Calculated properties

- Mg₃CdTe₄ [P4̄3m], Re_Cd, ordered alloy: HSE06 hybrid DFT most positive thermodynamically stable charge state 2 e, minimum stable charge state 0.00 e
- amorphous oxide with a metal composition of In:Ga:Zn = 3:2:1, O atom (bonded to 2 In and 2 Zn at 1.97 to 2.21 Å), defect-free quenched configuration #3: HSE06 on r²SCAN geometries (remark: such values missed their lab check; a learned potential made the glass) ¹⁷O C_Q 3.17 MHz